{"compound": "KNaSe6At2", "space_group": "No. 146", "method": "LAK", "calculated E_g [eV]": 1.32}
{"compound": "Cs3HF2", "space_group": "P-3m1", "method": "LAK", "remark": "doubtful", "hole conductivity effective mass (directional harmonic mean) [m0]": 8.887}
{"compound": "Hf4AlSnC2", "space_group": "No. 187", "method": "optB88-vdW", "remark": "doubtful: it includes the strain energy of another functional's geometry", "formation energy per atom [eV/atom]": -0.82}
{"compound": "Ba3In2O6", "space_group": "No. 139", "system": "+1.5% shear deformation between [110] and [001]", "method": "PET-MAD-S 1.6 (machine-learned potential)", "strain energy [meV atom⁻¹]": 0.526, "shear stress component [GPa]": 0.648}